tetragonal AlRhRu2 (P4/mmm, #123) by DFT-PBEsol -> ΔHf -0.09 eV per atom